r2SCAN on r2SCAN+rVV10 geometries gives a surface Ru atom (bonded to 2 H and 9 Ru; level with the adsorbate-free surface's top heavy atom) beside reacted Hf(OEt)4 (turned into C8H21HfO4 (with H from the slab, on Ru)) on Ru(0001) slab with H adatoms in threefold fcc sites at full monolayer coverage (adsorption density 0.63 nm⁻²) (remark: other products may be lower) a Ru Bader charge (ground state) of 0.16 e and a Bader charge of Ru with the core hole (hole charge included) of -0.14 e.